Simulation summary

K3Mn2O8 (space group R-3m), (10-11) surface; DFT (r2SCAN); surface energy 0.28 J/m^2
InAl2P3 (space group Cc); DFT (r2SCAN); enthalpy of formation -0.62 eV per atom